Ag1 Cr1 Np1 O6 (space group No. 163); r²SCAN; NN Cr–O separation 1.89 angstrom; NN Np–O separation 2.05 angstrom; NN Ag–O separation 2.33 angstrom
Cl6 Cs1 Hg2 Li1 (space group No. 148); r2SCAN+rVV10; NN Li–Cl separation 2.58 angstrom; NN Hg–Cl separation 2.65 angstrom; NN Cs–Cl separation 3.46 angstrom
Pa1 Se6 Tl3 U2 (space group No. 12); r2SCAN+rVV10; NN Pa–Se separation 2.89 angstrom; NN U–Se separation 2.93 angstrom; NN Tl–Se separation 3.27 angstrom
perovskite-type ScRh3B; r²SCAN; NN Rh–B separation 2.05 angstrom; NN Sc–Rh separation 2.89 angstrom
O1 Ti1 (space group No. 1); r2SCAN+U; NN Ti–O separation 2.06 angstrom
CaRhCu (space group Imma); r²SCAN; smallest copper–copper separation d_min 2.55 angstrom; NN Rh–Cu separation 2.62 angstrom; NN Ca–Rh separation 3.04 angstrom
As5 Y6 (space group No. 12); r2SCAN+rVV10; NN Y–As separation 2.83 angstrom
Ba1 Ge2 In6 (space group No. 123); r²SCAN; smallest germanium–germanium separation d_min 2.54 angstrom; NN In–Ge separation 2.97 angstrom; smallest indium–indium separation d_min 3.28 angstrom; NN Ba–Ge separation 3.52 angstrom